Computed values

Formula & Case & Functional & Remark & Result \\
\hline
(101)-oriented SiO2 in the alpha-cristobalite phase with 4.9 surface Cl atoms per nm² & etch step (*O)3SiCl + HF(g) → (*O)2SiClF + *OH (HF breaking the Si-O back bond), 1.63 nm² cell & r2SCAN+rVV10 & not checked against measurements & binding energy of the reactant to the surface (negative if bound) -0.29 eV; product energy relative to the separated reactants 0.48 eV; reaction energy from separated reactants to product at the most favorable site found -0.40 eV \\
Ge(111) with one Br on each top Ge atom & etch step (*Ge)3GeBr + HCl(g) → (*Ge)2GeBrCl + *GeH (HCl breaking the Ge-Ge back bond), 1.25 nm² cell & rev-vdW-DF2//r2SCAN+rVV10 & not checked against measurements & initial-state adsorption energy E_ads (negative values indicate binding) -0.16 eV; reaction energy relative to the separated reactants 1.73 eV \\